Computed values

- orthorhombic PdTi5 in Cmmm: GGA-PBEsol lowest optical phonon at the zone centre (negative if imaginary) 73.28 cm⁻¹
- tetragonal AlW3 in P4/mmm: r²SCAN lowest optical phonon at the zone centre (negative if imaginary) 84.38 cm⁻¹
- monoclinic Ga3P3S3Tl2 in Pm: r²SCAN lowest optical phonon at the zone centre (negative if imaginary) 28.39 cm⁻¹
- monoclinic OP2Zr2 in C2/m, -1% biaxial strain in the (100) plane: GGA-PBEsol lowest optical phonon at the zone centre (negative if imaginary) 106.7 cm⁻¹
- MgZr3 in I4/mmm, +0.75% biaxial strain in the (001) plane: HSE lowest optical phonon at the zone centre (negative if imaginary) 70.07 cm⁻¹
- rhombohedral AgAl6Ba2Cu in R-3m: GGA-PBEsol lowest optical phonon at the zone centre (negative if imaginary) -52.79 cm⁻¹
- hexagonal Al2CoSi in P63/mmc: GGA-PBEsol lowest optical phonon at the zone centre (negative if imaginary) -133.8 cm⁻¹
- rhombohedral Sb3Se2 in R-3m, -3.6% biaxial strain in the (0001) plane: GGA-PBEsol lowest optical phonon at the zone centre (negative if imaginary) 41.18 cm⁻¹
- SnPb4Se4Te in R3m: rVV10 lowest optical phonon at the zone centre (negative if imaginary) 30.49 cm⁻¹
- trigonal CdGeO6Te in P312: HSE lowest optical phonon at the zone centre (negative if imaginary) 122.2 cm⁻¹
- rhombohedral GaIn6P7 in R3m: PET-MAD-S 1.6 (machine-learned potential) lowest optical phonon at the zone centre (negative if imaginary) 30.60 cm⁻¹, mean lattice thermal conductivity at 300 K 37.94 W/(m K), lattice thermal conductivity across the c axis at 300 K 39.16 W/(m K), lattice thermal conductivity along the c axis at 300 K 35.48 W/(m K), mean lattice thermal conductivity at 300 K with a single isotope of each element 38.26 W/(m K)
- MoCu2Au2 in P-3m1, on the lattice of MoPd2Au2: GGA-PBEsol lowest optical phonon at the zone centre (negative if imaginary) 22.94 cm⁻¹